Simulation summary

r2SCAN on r2SCAN+rVV10 geometries run on bare monoclinic ZrO2(-111), C atom (bonded to O and Co, and to O of the surface) of intact adsorbed CoCp(CO)2, coverage 0.75 per nm² (remark: less sure, as electrons probably drifted into a level that the hole pulls down) finished: Bader charge of C (with the core hole, counting its charge) = 0.36 e, adsorbate's gain of Bader electrons with the core hole (which overstates the charge transfer) = 0.71